Computed values

Formula, Space group, System, Functional, Remark, Result
InGaZnO4, P2/m, "N on O's site, with its cations ordered, on the O site with 2 Ga + 2 Zn neighbours at a mean 1.99 Å, net spin 1 μB at charge +2 and 2 μB at charge +1, in a metastable form at charge +1", DD-r2SCAN, one charge is never the lowest (negative U); from an extrapolated curve; such values missed their lab check, "structural relaxation energy of the q = +1 state from the atomic positions of the q = +2 state 0.87 eV; S_HR in charge state +1, from the geometry of charge state +2 33"
Pca2_1 ZrO2 (011) slab in vacuum (4 cation layers), -, "polar axis [001], adsorbed species: OH⁻ (positive face) and H⁺ (negative face), 1 each per 38 Å²", one-shot HSE06 on r2SCAN+rVV10 orbitals and geometries, not checked against measurements; sensitive to the arrangement of H; the k-mesh can miss a band edge, ionisation energy of the positively polarised face 7.74 eV; IP on the negative side of the polarization 6.69 eV; electron affinity (positive polarization face) 2.53 eV; E_ea (negatively polarised face) 1.48 eV; theoretical band gap (counting any surface states) 5.21 eV
Mo, Im-3m, "unsupported 1.1-nm-thick nanosheet with (100) faces, made, 7 layers of atoms, upper face decorated with ordered nitrogen adatoms (10.1 nm⁻²), J ∥ [001], T = 300 K", PBEsol on rescaled r2SCAN geometries, not checked against measurements, width-normalized ballistic conductance 12.2 G₀/nm; ballistic conductance normalised to cross-sectional area 0.866 ×10¹⁵ S/m²; (G_bal/A)/(G_bal/A)_bulk 0.660; CRTA conductivity divided by the bulk value at identical τ 0.328; majority-spin ballistic conductance fraction G_maj/(G_maj + G_min) 52 %
gas-phase dissociative ionization e⁻ + Ru(OMe)2 → Ru(OMe)⁺ + OCH3 + 2 e⁻, -, -, PBE0-D3(BJ)//ωB97X-D3(BJ), not checked against measurements, 0 K thermochemical limit for the reaction 10.60 eV
bimolecular gas-phase addition step Si2H6 + MoO2F2 → MoO(SiH3O)(SiH3)F2, -, -, r2SCAN-D4//ωB97X-D3(BJ), not checked against measurements, enthalpy of reaction at 298 K -52.7 kJ mol⁻¹
CaPtGe, Pnma, "r2SCAN structure, axes b < a < c", DFT-PBEsol, -, mean Fermi velocity v_F 5.48 ×10⁵ m/s
CoCl2(10-14), -, "reaction Co(CH3)2* → Co vacancy + Co(CH3)2(g) at a top Co atom (originally bonded to 5 Cl), 1.49 nm² cell", HSE06-D3(BJ)//r2SCAN+rVV10, not checked against measurements; its electronic state is in doubt, desorption energy of the etching product 1.42 eV
polar orthorhombic (Pca21) ZrO2 with La on 12.5% of the cation sites and F on 6.25% of the anion sites, -, "stress-free, one quasi-random Zr28La4O60F4 cell, uniform polarization reversal with oxygen crossing the cation planes, through Pbcm", r2SCAN+rVV10, -, mean anion shift relative to the cation sublattice 0.775 Å; effective charge per anion over the polarisation reversal path -1.90 e